Computed values

Sc2W3O12 (space group Pbcn) by DFT (r2SCAN) => formation energy per atom -2.79 eV/atom [experiment: formation enthalpy = -2.839 eV/atom]
CrRhAs (space group P-62m), (11-21) surface, ending in 2 As over 2 Cr and, on the other side, ending in RhAs over Cr by DFT (r2SCAN) => avg. surface energy γs 1.30 J/m^2, mean direction-averaged surface stress (tensile positive) 1.9 N/m
Nb3Ga2 (space group P4/mbm), (110) surface, ending in Ga over Nb by DFT (r2SCAN) => WF 4.03 eV
sulvanite Cu3NbSe4 by DFT (r2SCAN) => formation energy per atom -0.61 eV/atom